reaction of [Hf(OH)4(H2O)2] with C6H6O2 in water to give [Hf(C6H4O2)(OH)2(H2O)2] and 2 H2O, ligand, in any protonation state: catecholate
functional: PBE0-D3(BJ)/SMD//B3LYP-D4 with 12 explicit outer waters
remark: not checked against measurements, and ωB97M-V/SMD's mean absolute error on binding constants is 1.8 log units
log K at 25 °C: 7.7

reaction of [Ti(OH)4(H2O)2] with C4H7NO4 in water to give [Ti(C4H5NO4)(OH)2(H2O)] and 3 H2O, ligand, in any protonation state: iminodiacetate
functional: ωB97M-V/SMD//B3LYP-D4 with 12 explicit outer waters
remark: not checked against measurements, and ωB97M-V/SMD's mean absolute error on binding constants is 1.8 log units
log K at 25 °C: 13.3
Δ_rG° at 25 °C: -75.9 kJ mol⁻¹